Q: What does r2SCAN on r2SCAN+rVV10 geometries give for a surface Hf atom (bonded to 5 O and F, and to F of the adsorbate; 3.2 Å below the adsorbate-free surface's top heavy atom) beside reacted ClF3 (split into ClF2 (on Hf) and F (on Hf)) on amorphous HfO2 with a surface fluorine density of 6.7 nm⁻² (surface concentration Γ = 0.84 nm⁻²) (remark: one small patch, and a learned potential made the glass; the surface is metastable, as it has a lower form; other products may be lower)?
A: The ground-state Bader charge of Hf is 2.71 e and the Bader charge on Hf in the core-hole state, including the charge of the hole is 2.87 e.

Task: estimate the r2SCAN+rVV10 result for the etch step Br2(g) → Br (on a further Si) + Br (on a further Si), with the surface's Si-Si parted (the first reaction of Br2 near the Si-Si back bond of (*Si)SiF3; once the site has reacted with 2 F2) on (2×1)-reconstructed Si(100) surface with each dimer atom capped by a single F (1.18 nm² supercell) (remark: its k-points omit Γ, so the gap may be too wide).
Answer: slab valence band maximum (VBM) including surface states, relative to vacuum, before reaction -6.89 eV and LUMO level of the slab before the etch step (E_vac = 0) -5.26 eV

Task: estimate the r2SCAN on HSE06 geometries result for titanium substituting for aluminum next to beryllium substituting for aluminum in AlN (aluminum nitride) (charge -1, spin 1/2, about Cs symmetry, nucleus: N with 3 Al at 1.87 Å and 1 Ti at 2.14 Å, 2.14 Å from the atom with the most spin).
Answer: quadrupolar coupling constant C_Q for nitrogen-14 0.25 MHz and Voronoi spin population of the atom 0.030 electrons

Q: What does harmonic transition-state theory on RPBE//rev-vdW-DF2 give for the surface reaction Al(CH3)2Cl(ads) → Al(CH3)Cl(ads) + CH3(ads) on Al/Ir-terminated IrAl(110) with preadsorbed Ir at a coverage of 15.6 nm⁻² (1.02 nm² surface supercell) (remark: may be too fast, as any rise to the separated fragments isn't counted; further bonds break past the saddle)?
A: The log10 of the reactive sticking probability at 300 °C is 0.0.

Q: What does RPBE//rev-vdW-DF2 give for SiH3N(CH3)2 adsorbed on Si-terminated tetragonal MoSi2(112) precovered with 1.8 C6H6 per nm² (1.65 nm² cell) (remark: the same calculation in rev-vdW-DF2 missed its lab check on clean surfaces; an adsorbed state may be short-lived; the clean surface's cell may differ in width)?
A: The weakening of adsorption relative to the clean surface (positive if weaker) is 0.83 eV.

Task: estimate the RPBE ΔSCF on r2SCAN+rVV10 geometries result for a surface Ta atom (bonded to 5 N, and to Pt of the adsorbate; 0.5 Å below the adsorbate-free surface's top heavy atom) beside intact adsorbed Pt(MeCp)Me3 on structurally distorted (100)-oriented cubic TaN with a bare surface (surface concentration Γ = 0.65 nm⁻²) (remark: its lab check passed, but had no case like this; the thin slab distorts; the surface is metastable, as it has a lower form; partly dissociated, with a bond stretched by over 18%; the slab is probably too thin, so it may be 0.4 eV off; its calibration, in a metal, may not carry over).
Answer: binding energy of the Ta 4f7/2 photoemission line (zero at the Fermi level, calibrated using one measured line) 23.94 eV

Q: What does r2SCAN give for vacancy-mediated migration of hafnium in cubic Ta (tantalum) [#229] (substitutional on the Ta site, paired with V_Ta)?
A: The hafnium Bader net charge in the minimum-energy state is 0.89 e, the local magnetic moment on Hf in the most stable configuration is 0 μ_B, the defect relaxation volume in the ground state is -4.3 Å^3 and the shortest Hf–Ta interatomic distance in the most stable configuration is 2.87 Å.

Q: What does r2SCAN+rVV10 give for a parallel-plate capacitor of wurtzite-type Al0.86B0.14N(0001) with both Al(111) plates grounded (8 cation planes thick, ordered alloy with zigzag chains of the minority cation, fcc Al strained to the film, abrupt single-domain model, at the interface the polarization points toward) (remark: not checked against measurements; the electrode is strained by up to 5.2%; an electrode reconstructed)?
A: The number of film–electrode Al–Al contacts per unit area is 9.0 per nm², the min. Al–Al contact length, film to electrode is 2.69 Å and the average Al(film)–Al(electrode) contact distance is 2.73 Å.

Task: estimate the r2SCAN with semicore states result for an O atom (bonded to 1 In and 3 Zn at 1.89 to 2.16 Å) in indium zinc oxide (amorphous, 1 In per 5 Zn) (undefected host, quenched structure no. 4) (remark: such values missed their lab check; a learned potential made the glass).
Answer: ¹⁷O NMR quadrupolar coupling parameter C_Q 2.24 MHz

Q: What does transition-state theory on rev-vdW-DF2//r2SCAN+rVV10 give for the reaction N-SiMe(NMe2)2* + NH3 → N-SiMe(NH2)(NMe2)* + HNMe2 (co-reactant's ligand exchange; following N-H* + SiMe(NMe2)3 → N-SiMe(NMe2)2* + HNMe2; the grafted Si is bonded to one NH of the surface) on β-Si3N4(0001) terminated with 6.0 NH2 and 6.0 NH groups per nm² (1.50 nm² surface cell) (remark: r2SCAN+rVV10 missed its lab check on barriers)?
A: The log10 reaction rate (s⁻¹ per free site, from the gas, 1 Torr, 100 °C) is -14.4, the log10 reaction rate (s⁻¹ per free site, from the gas, 1 Torr, 200 °C) is -11.1, the log10 reaction rate (s⁻¹ per free site, from the gas, 1 Torr, 300 °C) is -8.8, the log10 reaction rate (s⁻¹ per free site, from the gas, 1 Torr, 400 °C) is -7.3, the log10(k/s⁻¹) from the adsorbed state at 100 °C is -9.5 and the log10(k/s⁻¹) from the adsorbed state at 200 °C is -5.2.

Task: estimate the r2SCAN+rVV10 result for a top Al atom (originally bonded to 3 O) carrying 3 Cl and 1 N2H4 (the surface has 3 H on its O atoms) on bare α-Al2O3(0001) (1.37 nm² cell) (remark: a state may be metastable).
Answer: net Bader charge on the Al atom 2.50 e, total Bader charge of the ligands -2.53 e, outward atomic displacement of Al 1.80 Å, shortest Al-surface bond distance, d_min 1.81 Å and number of remaining Al–surface bonds 1

Q: What does ωB97X-D3(BJ) give for the gas-phase abstraction Zr(N(CH3)2)4 + OH → Zr(CH3NCH2)(N(CH3)2)3 + H2O?
A: The reacting C-H bond length in reactant 1 is 1.10 Å, the Mayer bond index for the C-H bond that reacts in the first reactant is 0.95, the q_Hirshfeld(Zr) in the first reactant is 0.67 e and the Hirshfeld charge of the reaction-site C atom in the first reactant is -0.07 e.

Task: estimate the r2SCAN ΔSCF on r2SCAN+rVV10 geometries result for a Br atom (bonded to Hf; accepting an H bond from N; one of 4 alike) of intact adsorbed HfBr4 on TiN(111) with a full NH adlayer extending the nitrogen sublattice (surface concentration Γ = 1.08 nm⁻²) (remark: not checked against measurements; an idealized termination).
Answer: Br 3d5/2 BE shift (after adding the work function of the surface without adsorbates, reference: Br attached to Hf in HfBr4 vapor) -5.53 eV, Br 3d5/2 BE shift, initial-state part (adsorbate-free surface WF added, reference: Br bonded to Hf in gas-phase HfBr4) -3.82 eV and electronic relaxation part of the work-function-corrected bromine 3d5/2 XPS shift vs. Br attached to Hf in HfBr4 vapour (Φ of the adsorbate-free surface added) -1.71 eV

Q: What does r2SCAN with a full core hole give for an O atom (neighbours Ga at 1.86 Å (which has 4 O), Zn at 2.04 Å (4 O), Zn at 2.12 Å (4 O), In at 2.34 Å (6 O)) in reduced-density amorphous InGaZnO4 (ρ = 4.75 g cm⁻³) (quenched structure 8, no defects, broadening of 1 eV, energy axis shifted so the ZnO peak matches experiment) (remark: such values missed their lab check; a learned potential made the glass)?
A: The O K-edge absorption onset at a cross section of 0.25 Mb is 531.62 eV, the spectral centroid E_c of the oxygen K-edge absorption in the range 528 to 548 eV is 538.56 eV, the oxygen K-edge absorption peak energy (1st of 3 peaks) is 533.3 eV, the absorption peak position E_peak at the O K edge (peak 2 of 3) is 536.9 eV and the oxygen K-edge NEXAFS peak position (3rd peak out of 3) is 542.9 eV.

Task: estimate the harmonic transition-state theory on optB88-vdW//rev-vdW-DF2 result for NH3* → NH2* + H* on Al/Co-terminated CoAl(110) with 6.6 preadsorbed Al(CH3) per nm² (0.91 nm² surface supercell) (remark: the same calculation in rev-vdW-DF2 missed its lab check on clean surfaces' barriers; the layer rearranges into a higher form than its reference, and a lower one may exist).
Answer: log10 k_fwd (s⁻¹) at 200 °C 0.9, log10 k_fwd (s⁻¹) at 300 °C 3.0, log10 k_fwd (s⁻¹) at 400 °C 4.4, base-10 logarithm of the per-site reverse rate constant in s⁻¹ at 300 °C and unit coverages 2.8 and log10 of the reactive sticking probability at 300 °C, assuming no blocking by the layer -10.2

Q: What does r2SCAN-D4/SMD//B3LYP-D4 with no outer waters and a literature proton hydration energy give for [Ce(NO3)(H2O)8]³⁺(aq) ⇌ [Ce(NO3)(OH)(H2O)6]²⁺(aq) + H2O(aq) + H⁺(aq) (ligand, in any protonation state: nitrate) (remark: the same calculation in ωB97M-V/SMD missed its lab check; the method's mean absolute error on like measurements is 4.0 log units)?
A: The acid dissociation exponent at 25 °C is -11.4.

Q: What does TASK on r2SCAN geometries give for As-site-doped AlAs (F-43m) with 3.4×10²⁰ C atoms per cm³ (1.56% of that sublattice) (periodic charge-neutral doping, pristine r2SCAN lattice constants, SOC not included) (remark: not checked against measurements)?
A: The shift of the valence band maximum on doping, referenced to the host atomic cores is 0.038 eV, the unfolded spectral weight of the valence band maximum is 99 %, the C contribution to the valence band maximum is 1.0 %, the doping-induced conduction band edge shift (aligned at the host cores) is 0.019 eV, the retained spectral weight at the conduction band minimum (CBM) is 99 % and the C character at the bottom of the conduction band is 0.4 %.

Task: estimate the harmonic transition-state theory on r2SCAN+rVV10//rev-vdW-DF2 result for the reaction Ni(Me-amd)2* → Ni(Me-amd)* + Me-amd* on Al/Ni-terminated NiAl(110) precovered with 1.8 CH3CH(CH2)CH3 per nm² (1.64 nm² cell, Me-amd: N,N'-dimethylacetamidinate) (remark: the same calculation in rev-vdW-DF2 missed its lab check on clean surfaces' barriers; may be too fast, as any rise to the separated fragments isn't counted).
Answer: log10 k_fwd (s⁻¹) at 200 °C 7.0, log10 k_fwd (s⁻¹) at 300 °C 8.3, log10 k_fwd (s⁻¹) at 400 °C 9.2 and log10 of the reactive sticking probability at 300 °C, assuming no blocking by the layer 0.0

Task: estimate the r2SCAN + T-matrix and Boltzmann transport result for tungsten substituting for gallium in GaSb (gallium antimonide) (within the relaxation time approximation at 300 K, 1 × 10^20 defects per cm^3, each with charge +1 and 2 unpaired electrons, no scattering by free carriers) (remark: this method missed its lab check on dopants that give free carriers; the defect's scattering is probably a little low; leaves out scattering by the defect's spin or reorientation).
Answer: phonon frequency at 50% cumulative lattice thermal conductivity 1.0 THz and Λ_ph at 50% cumulative κ_ph 330 nm

Task: estimate the PBE0-D3(BJ)/SMD//B3LYP-D4 result for the wet-etch reaction in which liquid water breaks the Si-Si bond of silicon modeled as a Si(SiH3)F2-SiH3 cluster (associative route in pure H₂O, 6 explicit waters in addition to the reactants) (remark: this method missed its lab check).
Answer: Gibbs energy change ΔG for forming the prereaction complex from the separated reactants at 25 °C 23.4 kJ/mol, relative Gibbs energy of TS1 (Si-O bond forming and H transfer, 25 °C, separated reactants taken as zero) 33.3 kJ/mol, ΔG for forming the first intermediate, an adduct, from the separate reactants at 25 °C 13.8 kJ/mol, Gibbs free energy of TS2 (Si–Si bond cleavage) relative to the separated reactants at 25 °C 61.8 kJ/mol, relative free energy of the bond-cleaved second intermediate bearing a new group on its center (25 °C, sum of isolated reactants set to zero) 57.1 kJ/mol and ΔG(separated reactants → product complex) at 25 °C -83.5 kJ/mol

Task: estimate the HSE06 at r2SCAN's lattice result for a vacancy on the oxygen sublattice next to beryllium substituting for gallium in β-gallium oxide (charge -1, at a 6-fold site of Ga and a 3-fold site of O, C1 but nearly Cs symmetry, local vibrational mode: the highest of 2) (remark: its lab check passed, but had no case like this).
Answer: harmonic frequency 910 cm-1

Q: What does rev-vdW-DF2 give for an ordered monolayer of the amine C8H19N (R-NH2 → RNH2*, R = octyl) on bare Ir(111) (5.24 molecules per nm², 1 per cell)?
A: The number of tail bonds in the gauche conformation is 0 per cell, the avg. no. of bonds to substrate is 1 per molecule and the molecule–substrate bond length d(N–Ir) is 2.19 Å.

Task: estimate the r2SCAN on HSE06 geometries result for cobalt substituting for titanium in tetragonal strontium titanate [#140] (charge -2, spin 3/2, about Ci symmetry, nucleus: Ti with 6 O at 1.82 to 2.05 Å, 3.85 Å from the atom with the most spin, mean of 2 alike) (remark: not checked against measurements; some of the distortion may be the host's own).
Answer: nuclear quadrupole coupling constant C_Q of ⁴⁷Ti -17.4 MHz

Q: What does DD-PBE0 on HSE06 geometries give for titanium substituting for magnesium in MgO (magnesium oxide) (charge +1, spin 1/2, about D4h symmetry, nucleus: O with 1 Ti at 2.09 Å and 5 Mg at 2.12 to 2.14 Å, 2.09 Å from the atom with the most spin, mean of 4 alike)?
A: The isotropic part of the ¹⁷O hyperfine tensor is 0.64 MHz, the A_dip(¹⁷O) (A∥ = A_iso + 2A_dip) is -3.91 MHz, the ¹⁷O NQCC is 0.79 MHz and the Voronoi spin population of the atom is 0.027 electrons.

Q: What does r2SCAN-D4//ωB97X-D3(BJ) give for the protonolysis reaction IrCl(CO)3(g) + H2O2(g) → Ir(OOH)(CO)3(g) + HCl(g) (remark: the same calculation in ωB97M-V missed its lab check on activation energies; the saddle lies below the separated products)?
A: The activation enthalpy at 298 K relative to the separated reactants on the singlet surface is 39.7 kJ/mol.

Task: estimate the rev-vdW-DF2 result for atomic P adsorbed on the Al/Cu-terminated (001) surface of η2-CuAl (axis setting b < c < a) (1.23 nm² surface supercell) (remark: not checked against measurements; the surface itself rearranges; lies above a mixture of thinner and denser layers in rev-vdW-DF2; may be far too high, as forms that rebuild the surface were set aside).
Answer: average formation energy per adsorbate with respect to PH3 and H2 gases, 12.2 adsorbates/nm² -0.48 eV

Task: estimate the r2SCAN result for a V_N–H complex near the Al2O3/GaN(0001) interface (at a depth of 1.5 Å in GaN, measured from interface 1 between its Ga face (0001) and Al2O3) (remark: one site in one model; the defect moves or rebonds away from this site; includes a wider rearrangement of the stack; its depth differs with its charge; not checked against measurements).
Answer: binding energy with respect to free atomic hydrogen for a Fermi level at the GaN conduction-band edge (positive means favourable) 1.76 eV

Task: estimate the r2SCAN with semicore states result for a Ga atom (bonded to 5 O at 1.82 to 2.14 Å) in amorphous In-Ga-Zn oxide (In:Ga:Zn = 1:4:1) (defect-free, quenched sample 5) (remark: such values missed their lab check; a learned potential made the glass).
Answer: ⁷¹Ga quadrupole coupling C_Q (eQV_zz/h) -15.1 MHz

Q: What does PBEsol give for a cluster of 3 Fe atoms on pristine, unpassivated wurtzite ZnO(10-10) (most stable structure located, not reacted with the substrate) (remark: the same calculation in r2SCAN+rVV10 missed its lab check; rests on an intact structure that is metastable against reacting with the surface)?
A: The energy per atom to break the cluster up completely into isolated adatoms on the surface is 1.07 eV, the ΔE for detaching one adatom to infinite separation on the surface is 1.80 eV, the formation energy per atom with respect to bulk metal is 2.03 eV and the average binding energy per atom of the supported cluster, free-atom reference (positive = bound) is 3.63 eV.

Q: What does RPBE//rev-vdW-DF2 give for the dissociation of adsorbed H2O into adsorbed OH and H on I-precovered Mo(110) (6.2 I atoms per nm²) (1.12 nm² surface supercell) (remark: any barrier to entering the layer is left out)?
A: The E_TS relative to the gas-phase reactant is 0.82 eV.

Task: estimate the r2SCAN+rVV10 with PBEsol's Born charges and ε∞ result for a coherent, periodic multilayer of rock-salt-type MgO and ZnO with layers parallel to (110) (3 and 1 cation planes in turn, stress-free, space group Pmmm, pseudocubic axes a ≤ b, single domain at 0 K and fixed strain) (remark: not checked against measurements; r2SCAN+rVV10 misses the rise in permittivity seen in real (Be,Mg)O films).
Answer: smallest principal static dielectric constant ε_s,min 11.3, principal static dielectric constant ε_2 (ε_1 ≤ ε_2 ≤ ε_3) 11.7 and largest principal component of the total (electronic + ionic) static dielectric tensor 12.4

Q: What does ωB97M-V//ωB97X-D3(BJ) give for the gas-phase dissociation SnMe3(SMe)⁺ → SnMe3 + SMe⁺ (rearranged) (remark: not checked against measurements)?
A: The E_diss at 0 K is 2.88 eV.